Calculated properties

According to r2SCAN, Na3Ru2O6 in Cm has a magnetic moment of 0.00 μB/atom.
According to PBEsol, Cu1 Hg1 Sc2 in Fm-3m has a magnetic moment of 0.00 μB/atom.
At the r2SCAN+rVV10 level, Bi2 Te5 Th3 in I-43m shows a magnetic moment of 0.08 μB/atom.
According to r2SCAN+U+rVV10, Mn1 O4 Rb1 Ti1 in P2_1/m has a magnetic moment of 0.00 μB/atom.
According to PBE, PbIn4Te3 in I4/mcm has a magnetic moment of 0.00 μB/atom.
At the r2SCAN level, SrLu2O4 (strontium lutetium oxide) in P2/m shows a magnetic moment of 0.00 μB/atom.
According to PBE+U, Fe1 Li3 O5 Si1 in P1 has a magnetic moment of 0.00 μB/atom.
At the r2SCAN level, Cl5 Sc1 Sr1 in P-1 shows a magnetic moment of 0.00 μB/atom.